DFT results

| formula | symmetry | system | functional | result | lab value |
|---|---|---|---|---|---|
| N6Nb4TiZr | C2 | +1.6% biaxial strain parallel to (001) | PET-OMAD-S (machine-learned potential) | average volume per atom 10.7 Å^3/atom | - |
| Al3C5Zr3 | P63/mmc | uniaxially strained by +3% along [0001] | SevenNet-l3i5 (machine-learned potential) | total energy per atom referenced to zero strain 8.873 meV atom⁻¹; axial stress under uniaxial loading (tensile positive) 7.616 GPa | - |
| half-Heusler MnNiSb | F-43m | - | DFT-LDA | net spin moment 1.32 Bohr magnetons per atom | saturation moment per atom 1.3 μB (half-Heusler, approximate value) |
| As3Ga5InP3 | Pm | uniaxially strained by +2% along [001] | GGA-PBEsol | average volume per atom 22.4 Å^3/atom | - |
| Sb4SeTe5 | P1 | - | r2SCAN meta-GGA | theoretical minimum vertical band gap 0.263 eV | - |
| Ge5N8Si | Pm | +1.5% biaxial strain parallel to (010) | r2SCAN meta-GGA | total energy per atom referenced to zero strain 7.571 meV atom⁻¹; mean biaxial stress (tension positive) 6.829 GPa | - |
| P2OTe2 | P4/nmm | - | GGA-PBE | density of states within about 0.2 eV of the Fermi energy 0.297 states/eV per atom | - |
| Co4HfSi4Zr | C2/m | -1.6% biaxial strain parallel to (001) | GGA-PBE | density of states within about 0.2 eV of the Fermi energy 0.553 states/eV per atom; total energy per atom referenced to zero strain 7.640 meV atom⁻¹; mean biaxial stress (tension positive) -6.044 GPa | - |